DFT results

ordered Mg₀.₅Hg₀.₅Te [R3m] was studied in r²SCAN with spin-orbit coupling, where its linear coefficient of the conduction edge's spin splitting in r2SCAN equals 1.03 eV Å, its share of Rashba's pattern in the conduction edge's spins in r2SCAN equals 100 %, its share of the conduction edge's spins on one axis in r2SCAN equals 50 %, its overall share of the conduction edge's spins on one axis in r2SCAN equals 50 % and its valley splitting of the valence edge in r2SCAN equals 0.000 meV.